First-principles data

We ran HSE06 on the (0001) surface of β-Si3N4 [P63/m] (7.3 Å film) and found that its ionization energy is 6.63 eV. When TiWTa₄Al₁₈ [Cmmm, No. 65] is calculated with PBEsol, the volume is 15.4 Å^3/atom. When Ga₂AlNAs₂ [I4̄m2, No. 119] is calculated with PBE, the calculated E_gap (HOMO-LUMO) is 0.000 eV. As measured, AlN (wurtzite, P63mc) has an electron affinity of 1.9 eV (298 K). We ran PBEsol on the (10-10) surface of wurtzite AlN [P63mc] (13.5 Å film) and found that its EA is 2.97 eV. We ran r2SCAN on TaWSe4 [P-6m2] and found that its average DOS within approximately ±0.4 eV of the Fermi level is 0.340 states/eV per atom. We ran r2SCAN on Mg substituting for V in a sheet of VCl3 (25% Mg) (remark: doubtful) and found that its average DOS within approximately ±0.4 eV of the Fermi level is 0.357 states/eV per atom and its degree of spin polarisation around EF is 100 %. We ran PBEsol on Cu₂NF [P4̄m2, No. 115] and found that its average DOS within approximately ±0.4 eV of the Fermi level is 0.354 states/eV per atom, its VRH shear modulus G is 17.91 GPa, its Young's modulus (Voigt–Reuss–Hill average) is 51.14 GPa, its elastic constant C11 is 158.2 GPa, its elastic constant C12 is 63.21 GPa and its elastic constant C13 is 104.5 GPa. We ran PET-OMat-S (machine-learned potential) on the (11-20) surface of In2AlP3 [P3m1] (4.1 Å film) and found that its surface energy per unit area is 0.52 J m-2.